DFT results

Formula	Space group	System	Theory	Lowest of the three local vibrational mode energies of H (host atoms fixed) [meV]	ħω_2 of H in the frozen host (ω_1 ≤ ω_2 ≤ ω_3) [meV]	Highest vibrational mode energy ħω of H (host atoms fixed) [meV]
Nb4N3	I4/mmm, No. 139	H trapped at a vacancy of Nb, energetically most favorable Nb site, H adjacent to 5 Nb	r²SCAN	75	75	137